DFT results

HSE06 run on w-AlN with mutually compensating cation and nitrogen vacancies (2.08% and 2.08% of the respective sublattices), no applied stress or strain, modeled with an Al₄₇N₄₇ cell finished: basal-plane static dielectric constant at fixed strain = 7.74, static relative permittivity ε_r along c at constant strain = 9.82
r2SCAN run on Ir in Fm3̄m, #225, freestanding (110) thin film (t = 0.68 nm), 5-atomic-layer slab, ordered N adsorption on the top side at a coverage of 9.5 × 10¹⁴ atoms/cm², conduction along [11̄0] at 300 K (remark: not checked against measurements; the adsorbed layer is unstable against desorbing as molecules) finished: width-normalized ballistic conductance = 11.0 G₀/nm, ballistic conductance per unit area = 1.25 ×10¹⁵ S/m², ballistic G/A as a fraction of the bulk value = 0.625, fraction of bulk conductivity at the same constant scattering time = 0.425